Calculated properties

compound & symmetry & case & method & remark & result \\
\hline
reaction Al(CH3CH(CH2)CH3)* + H* → Al* + CH3CH(CH3)CH3* on Al/Cu-terminated θ-CuAl2(101) & - & - & r2SCAN+rVV10//rev-vdW-DF2 & the same calculation in rev-vdW-DF2 missed its lab check & energy barrier measured from the isolated adsorbed reactants 1.69 eV \\
Ru & P6_3/mmc & Sb substituting for Ru at the basal ⟨a⟩ edge dislocation, dislocation with 1/3⟨11-20⟩ Burgers vector on the (0001) slip plane, line parallel to ⟨1-100⟩, supercell length 9.3 Å per defect along the line & PBEsol & - & distance between Sb and its closest neighboring atom at the core 2.56 Å; net charge of Sb at the dislocation core from Löwdin population analysis 0.03 e; separation between the most favourable binding site and the centre of the dislocation core 1.8 Å; percentage excess in Voronoi volume at its preferred site in the pristine core 8.9 % \\
initially bare TiN(100), with N replaced by 3 F at 2.8 per nm² & - & recoil ejection of TiF4 from the surface, Ti at z_top − 0.20 Å (z_top = highest atom), TiF4 kicked as one unit along the outward normal with its shared ligands, bonded to the surface via 1 Ti-N and 4 F-Ti, A = 0.71 nm², T = 0 K, 9.062 eV recoil, single trajectory & r2SCAN molecular dynamics & - & pull-back force on TiF4 at 15.37 fs 5.43 eV/Å; pull-back force on TiF4 at 32.11 fs 2.44 eV/Å; pull-back force on TiF4 at 51.76 fs 1.74 eV/Å; pull-back force on TiF4 at 74.22 fs 0.87 eV/Å; pull-back force on TiF4 at 96.67 fs 0.54 eV/Å; pull-back force on TiF4 at 120.72 fs 0.19 eV/Å \\
the aqueous cleavage of the Si-O bond of Si(OH)3-OGa(OH)2(H2O) (a cluster model of a silicate of Ga) by acid hydrolysis with H3O⁺ & - & 3 further explicit waters, etchant at 1 mol/L, associative path & ωB97M-V/C-PCM//B3LYP-D4 & this method missed its lab check; includes the metal's uptake of water; the metal may hold too few waters; forms with a further bridge, which can be much lower, were left out & ΔG(separated reactants → adduct Int2) at 25 °C 16.1 kJ mol⁻¹; ΔG(separated reactants → Si-O cleavage TS3) at 25 °C 29.7 kJ mol⁻¹; relative free energy of the product complex (PC) at 25 °C, with the sum of the isolated reactants set to zero 1.3 kJ mol⁻¹ \\